DFT results

Formula, Theory, Slope of E_g(T) at 300 K from lattice expansion alone [meV/K], Lattice expansion contribution to the zero-point renormalization of the band gap [meV], ΔE_g(300 K) from thermal expansion (incl. zero-point) [meV]
c-silicon, r2SCAN meta-GGA, 0.01, 9, 9